| Compound | Space group | Method | Estimated E$_{CBM}$ − E_5d for Eu²⁺ [eV] |
|---|---|---|---|
| strontium thioaluminate (SrAl$_2$S$_4$) | Cccm | r2SCAN+U, at the ground state's structure | 1.08 |
| cesium barium fluoride CsBaF$_3$ | Pnma | r2SCAN+U, at the ground state's structure | -0.22 |